DFT results

Within BEEF-vdW, a sheet of HfZrTa2Se8 (C2/m) (1 layer) is found to have a work function of 5.14 eV. Within MACE-MPA-0 (machine-learned potential), Zn$_3$SiGe$_2$P$_6$ (C2, monoclinic) is found to have a transverse speed of sound in a polycrystal of 3.052 km/s and an elastic Debye temperature of 372.1 K. Within r2SCAN, Sr$_2$CaAsPO$_8$ (R3m, rhombohedral) is found to have a formation energy of -2.85 eV per atom. Within HSE06, the (11$\bar{2}$0) facet of rubidium potassium silver telluride (RbKAg$_2$Te$_2$) (P$\bar{3}$m1, trigonal) (11.8 Å film) is found to have an ionization energy of 4.79 eV. Within r2SCAN, substitutional Ti (Ti$_{Si}$) in lonsdaleite Si (1 in 36) is found to have a lattice constant a of 3.844 Å, a lattice constant c of 6.372 Å, a mean distance from the doped site to its 4 nearest neighbours of 2.502 Å and a change in volume per atom of 1.353 %. cesium aluminum selenide (CsAlSe$_2$) (C2/c, monoclinic) was studied in MVS, where its calculated smallest direct gap equals 4.121 eV. A neutral Li interstitial in RaSnF6 (R-3) (24-atom cell, from the pure elements) was studied in r2SCAN+D3(BJ), where its formation energy equals -0.50 eV. Within PBEsol, a neutral Au antisite on the Cu site (Au$_{Cu}$) in Ba-Au-Cu compound BaAu$_8$Cu$_4$ (C2/m, monoclinic) (26-atom cell, from the pure elements) is found to have a formation energy of 0.05 eV. Within r2SCAN, the (001) surface of ZrNiSi (P4/nmm) (12.7 Å film) is found to have a surface energy of 1.79 J/m². the UOS(100) surface (P4/nmm, tetragonal) (5.6 Å film) was studied in r2SCAN (remark: doubtful: the cell isn't fully relaxed), where its surface energy equals 0.97 J/m². Within PBEsol, a Be substitutional on Ga (Be$_{Ga}$) in TlSe-type InGaTe$_2$ (1 in 8) is found to have a substitution energy of 0.30 eV. Within rVV10, a Se dopant on a S site (next to 1 Mo and 2 Re) in niobium molybdenum rhenium sulfide NbMo2ReS8 (Pmm2, #25) (1 in 16) (remark: doubtful: the cell isn't fully relaxed) is found to have a substitution energy of 0.42 eV. A 2D sheet of NbSn$_2$S$_4$Se$_2$ (C2/m, monoclinic) (1 layer) was studied in optB88-vdW, where its density of states within about 0.2 eV of the Fermi level equals 0.244 states/eV per atom. Cr substituting for Fe (site 3 of 6) in Fe6PtPdNi2 (P4mm) (8.33% Cr) was studied in WC (remark: doubtful: the run may have ended in a false, metastable or unconverged electronic or spin state), where its density of states within about 0.4 eV of the Fermi level equals 1.001 states/eV per atom, its spin polarisation near the Fermi level equals -25.73 % and its net spin moment of the cell equals 35.26 μB. The (010) facet of cesium cadmium tin telluride (Cs$_2$Cd$_2$SnTe$_4$) (C2/m, monoclinic) (9.3 Å film) was studied in r2SCAN, where its ionization energy equals 4.10 eV. A slab cut parallel to the (001) plane of La-Pd-Sn compound La$_8$PdSn$_2$ (about 13 Å thick (on the ordered crystal's own axes)) was studied in r2SCAN, where its density of states within about 0.2 eV of the Fermi level equals 0.986 states/eV per atom. Y$_2$VAsO$_8$ (I$\bar{4}$m2, tetragonal) was studied in HSE06, where its calculated smallest direct gap equals 5.154 eV. Within PBEsol+DMFT, a Ru substitutional on Ni (Ru$_{Ni}$) in lanthanum nickel oxide (LaNiO$_3$) (R$\bar{3}$c, rhombohedral) (25% Ru) is found to have a largest lasting moment of a d shell in the paramagnet of 2.497 μB and a largest instantaneous moment of a d shell of 2.779 μB. Within PBEsol, Ta$_4$Nb$_2$Si$_2$C$_7$P (P3m1, trigonal) (far pair) is found to have a density of states within about 0.4 eV of the Fermi level of 0.424 states/eV per atom. The (110) surface of NbRhCoGa (F-43m) (4.3 Å film) was studied in BEEF-vdW, where its calculated band gap equals 0.00 eV. TaRhCuGa (F-43m) was studied in r2SCAN, where its lattice constant a equals 6.124 Å. Within PBEsol, the (100) surface of RbMgAgTe2 (I-4m2) (9.0 Å film) (remark: doubtful: the cells may differ in a second way, such as a distortion that only some of them made, so their differences needn't come from the stated change) is found to have a surface energy of 0.37 J/m². Within PBEsol, barium molybdenum fluoride (BaMoF$_6$) (R$\bar{3}$, rhombohedral) is found to have an elastic constant C13 of 25.30 GPa, an elastic constant C33 of 34.60 GPa, an elastic constant C44 of 30.61 GPa, a largest spin moment on one atom of 1.232 μB, a Poisson's ratio (Hill average) of 0.293 and a longitudinal speed of sound in a polycrystal of 3.773 km/s. the Rh-Co compound Rh$_5$Co (P$\bar{3}$m1, trigonal) was studied in r2SCAN, where its calculated band gap equals 0.00 eV. Within PBEsol, titanium nickel phosphide (TiNi$_4$P$_2$) (P4$_2$/mnm, tetragonal) is found to have a formation energy of -0.78 eV per atom. Within r2SCAN+rVV10, the Ce-Pt-In compound CePt$_4$In (F$\bar{4}$3m, cubic) is found to have a density of states within about 0.4 eV of the Fermi level of 1.175 states/eV per atom. A neutral Ni antisite on the Al site (Ni$_{Al}$) (next to 2 Al, 8 Cu and 2 Ti) in Ti-Ni-Cu-Al compound TiNiCu$_4$Al$_2$ (Pmmm, orthorhombic) (32-atom cell, from the pure elements) was studied in optB86b-vdW (remark: doubtful: it includes the strain energy of another functional's geometry), where its formation energy equals -0.13 eV. Within BEEF-vdW, a neutral Pb antisite on the Cr site (Pb$_{Cr}$) in potassium lead chromium oxide (K$_2$PbCr$_2$O$_8$) (R$\bar{3}$m, rhombohedral) (26-atom cell) is found to have a net spin moment of the cell of 2.001 μB and a largest spin moment on one atom of 0.388 μB. In8AsP2Sb5 (Cm) was studied in r2SCAN, where its energy of mixing from In8P3Sb5 and In8As3Sb5 in the Cm structure equals 0.167 meV/atom. Within HSE06, the Y$_2$SiSe(10$\bar{1}$0) surface (R$\bar{3}$m, rhombohedral) (3.5 Å film) (remark: doubtful: it includes the strain energy of another functional's geometry) is found to have a surface energy of 1.33 J/m². titanium mercury bromide (Ti$_2$HgBr$_4$) (C2/m, monoclinic) was studied in MS0 (remark: doubtful: it includes the strain energy of another functional's geometry), where its formation energy equals -1.05 eV per atom. Within r2SCAN, a Ge substitutional on Ta (Ge$_{Ta}$) in potassium lithium tantalum oxide (KLi$_3$Ta$_4$O$_{12}$) (Im$\bar{3}$, cubic) (1 in 8) is found to have a net spin moment of the cell of 1 μB and a largest spin moment on one atom of 0.111 μB.